{"compound": "monoclinic Bi4MoTeO12", "space_group": "P2_1", "method": "a switching path (energies and Berry phases in r²SCAN)", "intrinsic coercive field [MV/cm]": 1.9}
{"compound": "rhombohedral Ca2FeNbO6", "space_group": "R3", "method": "a switching path (energies and Berry phases in r²SCAN+U)", "intrinsic coercive field [MV/cm]": 1.9}
{"compound": "monoclinic LiCaMgFeO4", "space_group": "P2_1/m", "method": "a symmetry test for polarity (on r²SCAN+U+rVV10's structure)", "intrinsic coercive field [MV/cm]": 0}
{"compound": "triclinic Bi8Fe5Cr3O24", "space_group": "P1", "method": "a switching path (energies and Berry phases in r²SCAN+U)", "intrinsic coercive field [MV/cm]": 21.1}
{"compound": "FeSbO3", "space_group": "Cmc21", "method": "a switching path (energies and Berry phases in r²SCAN+U)", "intrinsic coercive field [MV/cm]": 40.4}
{"compound": "RbLi2I2Br", "space_group": "Imm2", "method": "a switching path (energies and Berry phases in r²SCAN+rVV10)", "intrinsic coercive field [MV/cm]": 8.6}
{"compound": "monoclinic MoO3", "space_group": "Cc", "method": "a switching path (energies and Berry phases in r²SCAN+U)", "intrinsic coercive field [MV/cm]": 23.4}
{"compound": "ZnO", "method": "a switching path (energies and Berry phases in r²SCAN)", "intrinsic coercive field [MV/cm]": 20.4}